First-principles data

r²SCAN gives V6Mo5Ir [No. 71] a wavelength (dip in reflectance) of 470 nm and a reflectance (dip in reflectance) of 56 %.

r²SCAN gives Y5MgIn6 [No. 71] a wavelength (dip in reflectance) of 660 nm and a reflectance (dip in reflectance) of 53 %.

r²SCAN predicts that Ca2NiCuSn4 [No. 38] has a wavelength (dip in reflectance) of 520 nm and a reflectance (dip in reflectance) of 46 %.

r²SCAN predicts that ThPd6Hg [No. 123] has a wavelength (dip in reflectance) of 690 nm and a reflectance (dip in reflectance) of 43 %.

r²SCAN predicts that Ba2ZnGe3 [No. 69] has a wavelength (dip in reflectance) of 700 nm and a reflectance (dip in reflectance) of 36 %.

r²SCAN predicts that antiperovskite Mn4N [Pm-3m] has a wavelength (dip in reflectance) of 450 nm and a reflectance (dip in reflectance) of 42 %.

r²SCAN gives BaMgCuGa [No. 160] a wavelength (dip in reflectance) of 460 nm and a reflectance (dip in reflectance) of 40 %.

r²SCAN gives Zr2Se2S [C2/m] a wavelength (dip in reflectance) of 530 nm and a reflectance (dip in reflectance) of 21 %.